Calculated properties

interstitial C near the interface between nitrided SiO2 and the polar faces of 4H-SiC, 0.6 Å into the amorphous SiO2 from interface 2, the C face, (000-1), of 4H-SiC against nitrided SiO2, bonded to 1 C + 3 Si at charge +2, bonded to 1 C + 2 Si at charge -4 / HSE06 (remark: one site in one model; one charge is only metastable; includes a wider rearrangement of the stack; its rebonding leaves an atom further out short of a bond; the defect moves or rebonds away from this site; not converged with the cell's size; this method missed its lab check) / fixed-geometry -4 → -3 level above the valence-band edge of 4H-SiC: 3.78 eV / reorganisation energy released in charge state -3 after vertical charge transition from -4: 0.54 eV / 1D configuration coordinate offset ΔQ, charge states -3/-4: 1.6 amu^½ Å
amorphous 4:1:1 indium-gallium-zinc oxide, In atom (bonded to 6 O; 2.55 Å from the defect) at interstitial H (charge +1; as a hydroxyl; nearest metals In at 2.5 Å, Zn at 2.5 Å, In at 2.6 Å, In at 2.8 Å and In at 3.0 Å) / r2SCAN (remark: not checked against measurements; a learned potential made the glass; without the cell's charged background, about 0.2 eV higher per unit of positive charge; with the core hole its sign may differ) / initial-state In 1s core-level shift (CLS) from the mean In binding energy in the defect-free film: 0.12 eV / initial-state indium 1s core-electron binding energy minus that of the same atom without the defect: 0.35 eV
reaction Rh(EtCp)(cod)* + O* → Rh(cyclo[C(CHCH3)CHCHCHCH])(cod)* + OH* on Rh(111), cod: 1,5-cyclooctadiene / harmonic transition-state theory on r2SCAN+rVV10//rev-vdW-DF2 (remark: the same calculation in rev-vdW-DF2 missed its lab check on barriers; an adsorbate's ring lies on the surface, and has nearly left its metal; the barrier may be too low, as DFT didn't follow the whole path; the slab's lower magnetic state isn't used) / log₁₀(k_−1/s⁻¹), reverse step, per site with θ = 1 for each reacting adsorbate, T = 300 °C: -10.3
TaC [Fm-3m], freestanding 1.34-nm-thick (100)-oriented thin film, 6 atomic layers thick, [011] transport direction, T = 300 K / PBEsol on rescaled r2SCAN geometries (remark: not checked against measurements) / G_ball/W: 16.9 G₀/nm / ballistic conductance normalised to cross-sectional area: 0.982 ×10¹⁵ S/m² / ballistic conductance per area normalized to the bulk value: 0.907 / bulk-normalized conductivity (CRTA, same τ as bulk): 0.819
tetragonal SrTiO3, silver dopant on a titanium site, net magnetization 1 μB (q = 0), 2 μB (q = -1) / HSE06 (remark: one charge is never the lowest (negative U); depends on the cell's size; may include a distortion of the host itself) / acceptor ionization energy (-/0): 0.93 eV / (-/0) thermodynamic transition level below the conduction band edge: 2.43 eV
amorphous Ga-Zn oxide (Ga:Zn = 5:1), O atom (bonded to 2 Ga and 1 Zn; 2.61 Å from the defect) at two interstitial H from a split H2 (charge 0; as one H on metal and a hydroxyl; the metals nearest to either H are Ga at 1.6 Å, Ga at 2.4 Å, Ga at 2.5 Å, Zn at 2.8 Å and Ga at 3.0 Å) / LAK on r2SCAN geometries (remark: such values missed their lab check; a learned potential made the glass) / oxygen-17 quadrupolar coupling C_Q: 3.52 MHz
the gas-phase dissociative electron attachment e⁻ + TaCl4(SMe) → TaCl4⁻ + SMe / CCSD(T)//ωB97X-D3(BJ) (remark: not checked against measurements; a ground state's spin is unsure) / thermodynamic threshold energy at 0 K: 0.97 eV
one vanadium atom on an unsupported 1H-phase MoTe2 monolayer with one tellurium vacancy on the upper side, deposited from above, final relaxed position / r2SCAN+rVV10 (remark: this method missed its lab check) / height relative to the layer mid-plane (negative below): 1.80 Å
wurtzite GaN, boron dopant on a nitrogen site, q = -1, spin S = 1/2 / r2SCAN / d_NN(B–Ga): 1.98 Å / B–Ga stretching force constant for the nearest Ga atom: 10.8 eV/Å² / B–Ga distance (2nd to 3rd nearest Ga atoms): 1.98 Å / B–Ga stretching force constant for the 2nd to 3rd nearest Ga atoms: 9.8 eV/Å² / separation between boron and its 4th closest neighboring gallium atom: 2.01 Å / B–Ga stretching force constant for the 4th nearest Ga atom: 8.0 eV/Å²
clean Cu(111), N atom (bonded to 3 C, and to Cu of the surface) of intact adsorbed (3-dimethylaminopropyl)dimethylindium, surface coverage 1.14 nm⁻² / r2SCAN ΔSCF on r2SCAN+rVV10 geometries (remark: not checked against measurements; partly dissociated, with a bond stretched by over 18%; at best metastable, as a reacted form is lower) / core-level N 1s binding-energy shift (relative to N bonded to 3 C and In in gaseous InMe2(dmp), after adding the adsorbate-free surface's work function): -1.08 eV / initial-state part of the N 1s shift (relative to N bonded to 3 C and In in gaseous InMe2(dmp), after adding the adsorbate-free surface's work function): 1.03 eV / final-state (screening) part of the N 1s shift (relative to N bonded to 3 C and In in gaseous InMe2(dmp), after adding the adsorbate-free surface's work function): -2.11 eV
amorphous HfO2 surface with 6.7 OH groups per square nanometer, reaction O-Zr(C5H5)(NMe2)2* + H2O → O-Zr(C5H5)(NMe2)(OH)* + HNMe2 (co-reactant's ligand exchange; following O-H* + ZrCp(NMe2)3 → O-Zr(C5H5)(NMe2)2* + HNMe2; the grafted Zr is bonded to one O and one OH of the surface), computational cell spanning 1.19 nm^2 / r2SCAN+rVV10 (remark: one patch of a glass that a learned potential made) / newly formed Zr–O bond distance in the final state: 2.05 Å / newly formed H–O bond distance in the final state: 0.99 Å
amorphous 2:1:3 indium-gallium-zinc oxide, O atom (neighbours Ga at 1.84 Å (which has 4 O), Zn at 2.01 Å (3 O), Zn at 2.07 Å (4 O), In at 2.23 Å (6 O); 2.29 Å from the defect) at an O vacancy (charge +2; the missing O was bonded to 1 Ga and 2 Zn; nearest metals Zn at 2.0 Å, Ga at 2.4 Å, Zn at 2.7 Å, Zn at 2.8 Å and Ga at 3.3 Å) / r2SCAN with half a core hole (remark: such values missed their lab check; a learned potential made the glass; includes a lasting rearrangement of the glass) / chemical shift of the O K absorption edge onset vs. the same atom with the defect absent: 0.49 eV / defect-induced shift of the same atom's O K-edge absorption centroid: -0.13 eV